Calculated properties

When MgGeN₂ (P3m1) (under biaxial strain of +1% in the (0001) plane) is calculated with RPBE, the energy relative to the unstrained cell is 1.928 meV/atom and the mean in-plane stress, positive in tension is 2.448 GPa.

We ran PBEsol on Sr2HfTiO6 (Amm2) (+2% biaxial strain in the (001) plane, other dimensions held) and found that its energy relative to the unstrained cell is 11.50 meV/atom and its mean in-plane stress, positive in tension is 7.132 GPa.

We ran PET-MAD-S 1.6 (machine-learned potential) on orthorhombic BaTiO₃ (+2.4% biaxial (001) strain at constant perpendicular cell length) and found that its energy relative to the unstrained cell is 15.07 meV/atom and its mean in-plane stress, positive in tension is 7.285 GPa.

We ran SevenNet-l3i5 (machine-learned potential) on an atomically thin sheet of WSe₂ (biaxially strained in plane by +1%) and found that its energy relative to the unstrained cell is 2.769 meV/atom and its mean in-plane stress, positive in tension is 1.361 N/m.